Calculated properties

CrTi3CN3 [R3m, No. 160], Sn atom occupying a Ti lattice site (SnTi) (site 1 of 3), 16.7% Sn by r2SCAN -> electronic DOS in a window of about ±0.4 eV centered on the Fermi energy 0.270 states/eV per atom, spin polarization ratio near the Fermi energy -8.94 %, net magnetic moment of the simulation cell (spin only) 4.958 μB, largest local spin magnetic moment μ_spin 2.720 μB
LaRhP [I41md] by BEEF-vdW -> electronic DOS in a window of about ±0.4 eV centered on the Fermi energy 0.584 states/eV per atom
ZrIrPtZn [I-4m2], Hf substituting for Zr, 1 in 8 by r2SCAN -> electronic DOS in a window of about ±0.4 eV centered on the Fermi energy 0.290 states/eV per atom
La2Pd5Si2 (lanthanum palladium silicide) [P4/mmm, No. 123], neutral vacant La site (VLa) (12-fold site), 36-atom cell by PBEsol -> electronic DOS in a window of about ±0.4 eV centered on the Fermi energy 0.544 states/eV per atom
G-phase Al12Mn, Pd atom occupying an Al lattice site (PdAl), 1 in 24 by PBEsol -> electronic DOS in a window of about ±0.4 eV centered on the Fermi energy 0.385 states/eV per atom
HfNi2Si2 (hafnium nickel silicide) [I4/mmm, No. 139], La atom occupying a Hf lattice site (LaHf), 1 in 5 by r2SCAN -> electronic DOS in a window of about ±0.4 eV centered on the Fermi energy 0.553 states/eV per atom
Hf-Zr-Ni-Bi compound Hf3Zr3NiBi2 [P31m, No. 157] by AM05 -> electronic DOS in a window of about ±0.4 eV centered on the Fermi energy 0.766 states/eV per atom
Bi3TeSe3 [P2_1/m, No. 11], Mo atom occupying a Bi lattice site (MoBi) (next to 4 Se and 2 Te), 1 in 12 by r2SCAN -> electronic DOS in a window of about ±0.4 eV centered on the Fermi energy 0.314 states/eV per atom, spin polarization ratio near the Fermi energy 4.78 %, net magnetic moment of the simulation cell (spin only) 4.143 μB, largest local spin magnetic moment μ_spin 2.510 μB
Sr-Pt-Zn compound SrPtZn [P6_3/mmc, No. 194] by PBEsol (remark: doubtful) -> electronic DOS in a window of about ±0.4 eV centered on the Fermi energy 0.351 states/eV per atom
Sr-Ca-Ag compound SrCaAg3 [Cmcm, No. 63], Hf atom occupying a Ca lattice site (HfCa), 1 in 6 by r²SCAN+D3(BJ) -> electronic DOS in a window of about ±0.4 eV centered on the Fermi energy 0.487 states/eV per atom
Ti5C4O [R-3m], neutral C vacancy (site 1 of 2), 40-atom cell by r2SCAN -> electronic DOS in a window of about ±0.4 eV centered on the Fermi energy 0.338 states/eV per atom
Ta3WS6Te2 [P1], neutral S vacancy (site 5 of 6), 24-atom cell by MS-PBEl -> electronic DOS in a window of about ±0.4 eV centered on the Fermi energy 0.511 states/eV per atom